DFT results

Ca3AsClBr2 in P4/mmm, substitutional selenium impurity at the arsenic site, 1/4 substitution / r2SCAN / unit-cell parameter a: 5.815 Å / unit-cell parameter c: 5.925 Å / average of the 6 shortest interatomic distances from the doping site: 2.989 Å / volumetric strain based on volume per atom: -0.697 %
HfAsP in P4/nmm, Zr substituting for Hf, 1 in 8 / r2SCAN / unit-cell parameter a: 3.628 Å / unit-cell parameter c: 7.993 Å / volumetric strain based on volume per atom: 0.504 %